| compound | case | theory | remark | result |
|---|---|---|---|---|
| COOH on F-precovered Ir(111) (11.6 F/nm²) | 1.03 nm² cell | optB88-vdW//rev-vdW-DF2 | the same calculation in rev-vdW-DF2 missed its lab check on clean surfaces | E_form (ref. H2O(g), CH4(g), H2(g)) 0.36 eV; ΔE_ads relative to the clean surface (positive = weaker adsorption) -0.62 eV |
| the gas-phase ion-pair formation e⁻ + SnH2(OH) → SnH2⁺ (as loosely held pieces) + OH⁻ + e⁻ | - | PBE0-D3(BJ)//ωB97X-D3(BJ) | not checked against measurements | 0 K thermochemical limit for the reaction 8.89 eV |
| hydroxylated rutile SnO2(110), with 4.7 terminal OH and 4.7 bridging OH per nm², after adsorbing 0.8 HF per nm² | 1.29 nm² cell | r2SCAN+rVV10 | sensitive to the slab's thickness | mean net atomic charge (Bader) of added H with 1 O neighbours 0.59 e; mean length of the H-O bonds formed by added H with O coordination number 1 0.964 Å |
| electron-induced cleavage of a free FeCl2(CO) molecule into neutral FeCl2, the CO⁺ fragment ion and 2 outgoing electrons | - | B2GP-PLYP-D3(BJ)//ωB97X-D3(BJ) | not checked against measurements | 0 K thermochemical limit for the reaction 14.53 eV |